DFT results

Cr diffusion in bulk hcp Ru | RPBE (remark: the same calculation in r2SCAN missed its lab check) | migration barrier of the Cr_Ru–V_Ru complex 1.91 eV
the aqueous equilibrium [B(H2PO4)(OH)2(H2O)] + H3PO4 ⇌ [B(H2PO4)2(OH)(H2O)] + H2O, ligand, in any protonation state: phosphate | ωB97M-V/SMD//B3LYP-D4 with 12 explicit outer waters (remark: not checked against measurements, and ωB97M-V/SMD's mean absolute error on binding constants is 2.5 log units) | decadic logarithm of Keq at 25 °C -0.9 | standard free energy of reaction (ΔG°_r, 25 °C) 5.3 kJ/mol
CH2CCHNH2* dissociating to CH2CCHNH* + H* on Al/Cu-terminated θ-CuAl2(101) | harmonic transition-state theory on r2SCAN+rVV10//rev-vdW-DF2 (remark: the same calculation in rev-vdW-DF2 missed its lab check on barriers) | log10 of the forward rate constant in s⁻¹ at 200 °C 4.3 | log10 of the forward rate constant in s⁻¹ at 300 °C 5.9 | log10 of the forward rate constant in s⁻¹ at 400 °C 7.0 | lg(k_rev/s⁻¹) at 300 °C, site-normalised, unit coverages 1.3 | log10 of the probability of reaction per surface impingement from the gas at 300 °C 0.0
O2* → 2 O* on CH2CHCH2-precovered Rh(211) (2.8 CH2CHCH2/nm²), A = 1.07 nm² | harmonic transition-state theory on RPBE//rev-vdW-DF2 | log10 of the forward rate constant in s⁻¹ at 200 °C 10.6 | log10 of the forward rate constant in s⁻¹ at 300 °C 11.1 | log10 of the forward rate constant in s⁻¹ at 400 °C 11.4
clean β-Ga2O3(010) slab, F atom (bonded to Mo; F-Mo 1.86 Å) of intact adsorbed MoF6, θ = 0.73 nm⁻² | r2SCAN ΔSCF on r2SCAN+rVV10 geometries (remark: its lab check passed, but had no case like this; the surface is metastable, as it has a lower form; partly dissociated, with a bond stretched by over 18%; at best metastable, as a reacted form is lower; a bond of the surface opens; less sure, as electrons probably drifted into a level that the hole pulls down) | BE(F 1s) relative to E_vac of the surface prior to adsorption (single-line experimental calibration) 689.90 eV
O-site C with added H close to the a-SiO2/a-InGaZnO4 interface, within non-crystalline InGaZnO4, 4.0 Å from interface no. 1 | DFT (r2SCAN) (remark: one site in one model; includes a wider rearrangement of the stack; an unsure charge correction; the passivant doesn't stay bonded at the defect; not checked against measurements) | E_bind (> 0 if bound) relative to interstitial H 6.0 Å into amorphous InGaZnO4, EF at VBM (a-InGaZnO4) 0.52 eV | EB, positive when bound, relative to interstitial H 6.0 Å deep in amorphous InGaZnO4, EF at the centre of the amorphous InGaZnO4 gap 0.52 eV | binding energy versus interstitial H 6.0 Å into amorphous InGaZnO4, positive if bound, n-type limit with EF at the a-InGaZnO4 CBM 0.33 eV
solid MnSn(C12H26N2)(C5H5)(CO)2 (C12H26N2 has SMILES CC([N-]C(C)(C)C)C(C)[N-]C(C)(C)C), molecular crystal, P21/c, Z = 4 (primitive cell), ordered model of the disordered structure | PBE0-D4//rev-vdW-DF2 (remark: the same calculation in rev-vdW-DF2 missed its lab check on differences between like compounds) | magnitude of the static lattice energy (vibrations neglected) 123.3 kJ/mol | latent heat of sublimation at 298 K, estimated by subtracting 2RT from the static energy 118.3 kJ/mol | D4 dispersion correction to the static sublimation energy 139.3 kJ/mol
gas-phase abstraction Ti(CH3CH(CH3)O)4 + CH3 → Ti(CH3CH(CH2)O)(CH3CH(CH3)O)3 + CH4 | PBE0-D3(BJ)//ωB97X-D3(BJ) (remark: the same calculation in ωB97M-V missed its lab check on transition metals' reaction enthalpies) | reaction enthalpy ΔHr (298 K) -10.8 kJ/mol